Simulation summary

Compound	Space group	Functional	Result
Zr₂Ni₂IrPtAl₂	P4̄m2, #115	r2SCAN meta-GGA	main component Vzz of the EFG tensor at Ir 0.71 ×10²¹ V/m²; EFG asymmetry parameter η at the Ir site 0.77
Ca₂IrPtGe₄	Amm2, #38	r2SCAN meta-GGA	main component Vzz of the EFG tensor at Ir -10.4 ×10²¹ V/m²; EFG asymmetry parameter η at the Ir site 0.47; size of the Ir NMR quadrupolar coupling CQ 206 MHz; highest nuclear quadrupole resonance frequency of iridium 106 MHz; main component Vzz of the EFG tensor at Pt -9.19 ×10²¹ V/m²; EFG asymmetry parameter η at the Pt site 0.29
Hf₂RuIr	P4/mmm, #123	r2SCAN meta-GGA	main component Vzz of the EFG tensor at Hf 1.83 ×10²¹ V/m²; size of the Hf NMR quadrupolar coupling CQ 149 MHz; highest nuclear quadrupole resonance frequency of hafnium 31.9 MHz; main component Vzz of the EFG tensor at Ru -0.24 ×10²¹ V/m²
Co4NiRh2Pt2	C2/m	r2SCAN meta-GGA	main component Vzz of the EFG tensor at Pt -1.46 ×10²¹ V/m²; EFG asymmetry parameter η at the Pt site 0.95
V₅IrPt₄	P4/mmm, #123	r2SCAN meta-GGA	main component Vzz of the EFG tensor at Ir 7.00 ×10²¹ V/m²; EFG asymmetry parameter η at the Ir site 0.00; size of the Ir NMR quadrupolar coupling CQ 138 MHz; highest nuclear quadrupole resonance frequency of iridium 69.1 MHz
Sc₄AuGa₃	Pmm2, #25	r2SCAN meta-GGA	main component Vzz of the EFG tensor at Au 24.0 ×10²¹ V/m²; EFG asymmetry parameter η at the Au site 0.32; size of the Au NMR quadrupolar coupling CQ 318 MHz; highest nuclear quadrupole resonance frequency of gold 162 MHz
RuAuAl₂	Cmmm, #65	r2SCAN meta-GGA	main component Vzz of the EFG tensor at Au -21.9 ×10²¹ V/m²; EFG asymmetry parameter η at the Au site 0.90
SrYAu₂Ge₂	P3̄m1, #164	r2SCAN meta-GGA	main component Vzz of the EFG tensor at Au 31.5 ×10²¹ V/m²; EFG asymmetry parameter η at the Au site 0.00; size of the Au NMR quadrupolar coupling CQ 416 MHz; highest nuclear quadrupole resonance frequency of gold 208 MHz
Mg4Au2Ge	R-3m	r2SCAN meta-GGA	main component Vzz of the EFG tensor at Au 1.69 ×10²¹ V/m²; EFG asymmetry parameter η at the Au site 0.00; size of the Au NMR quadrupolar coupling CQ 22.3 MHz; highest nuclear quadrupole resonance frequency of gold 11.2 MHz
Hf2TaIr	P4/mmm	r2SCAN meta-GGA	main component Vzz of the EFG tensor at Hf 2.32 ×10²¹ V/m²; size of the Hf NMR quadrupolar coupling CQ 189 MHz; highest nuclear quadrupole resonance frequency of hafnium 40.6 MHz
BaSr2CaZn	P4/mmm	r2SCAN meta-GGA	main component Vzz of the EFG tensor at Zn -0.73 ×10²¹ V/m²; EFG asymmetry parameter η at the Zn site 0.00; size of the Zn NMR quadrupolar coupling CQ 2.15 MHz; highest nuclear quadrupole resonance frequency of zinc 0.644 MHz
EuPt₄Ag	F4̄3m, #216	r2SCAN meta-GGA	main component Vzz of the EFG tensor at Pt -20.8 ×10²¹ V/m²; EFG asymmetry parameter η at the Pt site 0.00
Hf₅Ir₂In₄	Pbam, #55	r2SCAN meta-GGA	main component Vzz of the EFG tensor at Ir 26.2 ×10²¹ V/m²; EFG asymmetry parameter η at the Ir site 0.31; size of the Ir NMR quadrupolar coupling CQ 517 MHz; highest nuclear quadrupole resonance frequency of iridium 263 MHz
Rb₃Hg₄F₁₂	Im3̄, #204	r2SCAN meta-GGA	main component Vzz of the EFG tensor at Hg 6.92 ×10²¹ V/m²; EFG asymmetry parameter η at the Hg site 0.00
Ba₅Ir₂O₁₀	C222₁, #20	r2SCAN meta-GGA	main component Vzz of the EFG tensor at Ir 31.2 ×10²¹ V/m²; EFG asymmetry parameter η at the Ir site 0.18; size of the Ir NMR quadrupolar coupling CQ 615 MHz; highest nuclear quadrupole resonance frequency of iridium 309 MHz
La₄IrPtSe₂	P2/m, #10	r2SCAN+rVV10	main component Vzz of the EFG tensor at Ir -9.53 ×10²¹ V/m²; EFG asymmetry parameter η at the Ir site 0.56; size of the Ir NMR quadrupolar coupling CQ 188 MHz; highest nuclear quadrupole resonance frequency of iridium 98.8 MHz